Simulation summary

Calculations on a beryllium-on-gallium substitution ($\mathrm{Be_{Ga}}$) in β-Ga$_{2}$O$_{3}$ (charge +1, spin 1, on the Ga site with 4 O at a mean 1.84 Å, about C1 symmetry, nucleus: O with 1 Be at 1.79 Å and 2 Ga at 2.15 to 2.18 Å, with the most spin) with HSE06 hybrid DFT (remark: a lower, rearranged state exists) yield a principal ¹⁷O hyperfine value (smallest in size) of 35.6 MHz, a principal ¹⁷O hyperfine value (middle in size) of 40.3 MHz, a principal ¹⁷O hyperfine value (largest in size) of -160 MHz and a core-polarization part of the isotropic ¹⁷O hyperfine coupling of 58.4 MHz.
With HSE06 hybrid DFT, we obtain for F on O's site next to Ti on Hf's site in monoclinic HfO2 in P21/c (charge -1, spin 1, on the O site with 3 Hf at a mean 2.08 Å, about C1 symmetry, nucleus: O with 2 Hf at 1.98 to 2.06 Å and 1 Ti at 2.13 Å, 2.13 Å from the atom with the most spin) a principal ¹⁷O hyperfine value (smallest in size) of 0.57 MHz, a principal ¹⁷O hyperfine value (middle in size) of 1.80 MHz, a principal ¹⁷O hyperfine value (largest in size) of 2.70 MHz and a core-polarization part of the isotropic ¹⁷O hyperfine coupling of -0.26 MHz.
Calculations on a magnesium-on-germanium substitution ($\mathrm{Mg_{Ge}}$) in α-quartz GeO$_{2}$ (charge +2, spin 2, about C1 symmetry, nucleus: O with 1 Ge at 1.80 Å, with the most spin) with HSE06 hybrid DFT (remark: a lower, rearranged state exists; the ground state is unsure) yield a principal ¹⁷O hyperfine value (smallest in size) of 14.1 MHz, a principal ¹⁷O hyperfine value (middle in size) of 19.5 MHz, a principal ¹⁷O hyperfine value (largest in size) of -82.7 MHz and a core-polarization part of the isotropic ¹⁷O hyperfine coupling of 32.2 MHz.
With HSE06 hybrid DFT, we obtain for Ta on Hf's site next to interstitial O in HfZrO4 in Pc (polar orthorhombic phase, Hf and Zr in alternate (001) planes, charge -2, spin 1/2, about C1 symmetry, nucleus: O with 2 Zr at 2.01 to 2.17 Å and 1 Ta at 2.10 Å, 2.1 Å from the atom with the most spin) a principal ¹⁷O hyperfine value (smallest in size) of 4.75 MHz, a principal ¹⁷O hyperfine value (middle in size) of 6.66 MHz, a principal ¹⁷O hyperfine value (largest in size) of -7.91 MHz and a core-polarization part of the isotropic ¹⁷O hyperfine coupling of 1.81 MHz.
Calculations on a chromium-on-lanthanum substitution ($\mathrm{Cr_{La}}$) in hexagonal La$_{2}$O$_{3}$ (charge 0, spin 3/2, about Cs symmetry, nucleus: O with 1 Cr at 1.94 Å and 3 La at 2.47 to 2.54 Å, 1.94 Å from the atom with the most spin) with HSE06 hybrid DFT yield a principal ¹⁷O hyperfine value (smallest in size) of -1.97 MHz, a principal ¹⁷O hyperfine value (middle in size) of -8.23 MHz, a principal ¹⁷O hyperfine value (largest in size) of -10.2 MHz and a core-polarization part of the isotropic ¹⁷O hyperfine coupling of 0.56 MHz.
With HSE06 hybrid DFT, we obtain for a cobalt-on-zirconium substitution ($\mathrm{Co_{Zr}}$) in monoclinic O$_{2}$Zr (charge +2, spin 5/2, about C1 symmetry, nucleus: O with 1 Co at 2.08 Å and 3 Zr at 2.11 to 2.23 Å, 2.08 Å from the atom with the most spin) (remark: a lower, rearranged state exists; the ground state is unsure) a principal ¹⁷O hyperfine value (smallest in size) of -8.62 MHz, a principal ¹⁷O hyperfine value (middle in size) of -9.40 MHz, a principal ¹⁷O hyperfine value (largest in size) of -19.8 MHz and a core-polarization part of the isotropic ¹⁷O hyperfine coupling of 2.74 MHz.
Calculations on a sulfur-on-oxygen substitution ($\mathrm{S_{O}}$) in OZn (charge +1, spin 1/2, about C1 symmetry, nucleus: O with 4 Zn at 1.94 to 2.00 Å, 3.27 Å from the atom with the most spin, mean of 2 alike) with HSE06 hybrid DFT (remark: this charge is never the stable one; not fully relaxed; probably depends on the cell's size; sensitive to the k-mesh) yield a principal ¹⁷O hyperfine value (smallest in size) of 5.71 MHz, a principal ¹⁷O hyperfine value (middle in size) of 5.77 MHz, a principal ¹⁷O hyperfine value (largest in size) of -36.7 MHz and a core-polarization part of the isotropic ¹⁷O hyperfine coupling of 12.5 MHz.